DFT results

cubic KMgF3(110) with a trigonal Se(10-10) overlayer / r2SCAN+rVV10 / work of separation: 0.218 J/m2 / minimum interfacial distance: 2.71 Å / potential step due to the interface dipole: 0.00426 eV